| compound | space group | functional | distance to the next valence band [eV] |
|---|---|---|---|
| FrNaAg2Po2 | P-3m1 | r²SCAN+rVV10 | 0.00 |
| cesium lithium lanthanum iodide CsLi2LaI6 | No. 148 | r²SCAN+rVV10 | 0.00 |
| MgIn2GeO6 | R3 | r2SCAN | 0.00 |
| cadmium zinc fluoride Cd4ZnF10 | No. 166 | r2SCAN | 0.08 |
| Na5Nd4Si4O16F | No. 82 | r2SCAN | 0.00 |
| Sr5Sb2O2 | No. 46 | r²SCAN+rVV10 | 0.02 |
| strontium nickel sulfide SrNi2S4 | No. 11 | r2SCAN | 0.00 |
| K2Li2HfSe4 | C2/m | r2SCAN | 0.09 |